Hg3Zn4Te7 (Cm) by HSE06 → D_calc 6.604 g cm⁻³, mean NN distance 2.699 Å, a 14.81 Å, b 4.465 Å, unit-cell edge length c 13.43 Å, β angle of the conventional unit cell 95.94 deg
CoPd2NiSi4 (Pm), -3% biaxial strain parallel to (001) by r2SCAN (remark: doubtful) → energy relative to the unstrained structure 26.81 meV atom⁻¹
Mg2HgZnS4 (Cm), -3% biaxial strain parallel to (010) by DD-RSH-CAM → computed band gap 3.07 eV
GaAlSe2 (I4/mcm), +1.5% biaxial strain parallel to (001) by HSE06 → out-of-plane strain normal to (001) -0.467 %
MgZnHg2Te4 (I-42m), +3% biaxial strain parallel to (001) by TPSSh → computed band gap 0.96 eV
NbPd6Cu (Amm2), +3% biaxial strain in the (010) plane by r2SCAN → V/N 15.3 Å³ per atom
IrTi4Al5 (P4/mmm) by PBEsol → frequency of the lowest Γ-point optical mode (negative values denote imaginary frequencies) 70.47 cm⁻¹
MgSc2S4 (R-3m) by r2SCAN+D3(BJ) → formation energy -1.85 eV atom⁻¹
Sr2MgHg3 (Cm) by HSE06 → N(E) within ~0.2 eV of EF 0.560 states/eV per atom
In3TeSeS2 (P-1), ordering with P-1 symmetry, 60% of pairs unlike by PET-MAD-S 1.6 (machine-learned potential) → ΔE relative to the P-1 ordered structure (80% unlike pairs) 0.499 meV atom⁻¹
Li2CuCl3 (I4/mmm) by PBEsol → directionally averaged hole effective mass (harmonic mean) 0.843 m₀, polycrystalline shear modulus in the Voigt-Reuss-Hill approximation 19.52 GPa, polycrystalline Young's modulus (Hill) 51.28 GPa, stiffness matrix element C11 71.65 GPa, stiffness matrix element C12 29.91 GPa
KGaGeO4 (I-4), ordering with I-4 symmetry, 33% of pairs unlike by LDA (remark: doubtful: it includes the strain energy of another functional's geometry) → formation energy -1.98 eV atom⁻¹
ZnSnSe3 (R-3) by HSE06 (remark: doubtful: it relaxed to a cell whose proportions differ from the given one's by over 8%) → conduction-band effective mass 0.13 m₀
In4Sn4Bi3Sb (P-43m), at 0.5 gigapascals by r2SCAN → computed band gap 0.00 eV
Pt3Co3Ni4 (P3m1) by PBEsol+DMFT → largest lasting magnetic moment of any d shell in the paramagnetic regime 1.108 Bohr magnetons, maximum instantaneous local moment of a d shell 1.740 Bohr magnetons, ratio of the quasiparticle effective mass to the band mass 2.394
C2N4O4Se3 (C2/c) by r2SCAN+D3(BJ) → a 13.98 Å, b 8.681 Å, unit-cell edge length c 8.624 Å, D_calc 3.049 g cm⁻³, mean NN distance 1.442 Å, β angle of the conventional unit cell 127.5 deg
Ir2HgGa (P42/mmc) by MS-B86bl → V/N 15.4 Å³ per atom
HfS5 (Cmcm), in the TiS5 lattice by rev-vdW-DF2 → index of refraction at 589 nm 3.386, index of refraction at 193 nm 2.198, optical extinction coefficient at a wavelength of 193 nm 2.176
K2TlNbO4 (I-42m) by evGW@r2SCAN → computed band gap 5.90 eV
BaAuSn (Pmmm) by SG4 → V/N 30.3 Å³ per atom
ScInO3 (P2/m) by HSE06 (remark: doubtful) → directionally averaged hole effective mass (harmonic mean) 2.600 m₀
C6H8N2O2 (P21/c) by HSE06+D3(BJ) (remark: doubtful: it includes the strain energy of another functional's geometry) → formation energy -0.13 eV atom⁻¹
NaBa2O6At (Fm-3m), -3.6% axial strain along [001] at fixed cross-section by HSE06 → computed direct band gap 2.988 eV, energy relative to the unstrained structure 10.98 meV atom⁻¹, uniaxial normal stress (compression negative) -6.484 GPa
Ni6Cu5Al (Immm), +2% axial strain along [010] at fixed cross-section by PET-OMat-S (machine-learned potential) → energy relative to the unstrained structure 2.815 meV atom⁻¹, uniaxial normal stress (compression negative) 3.932 GPa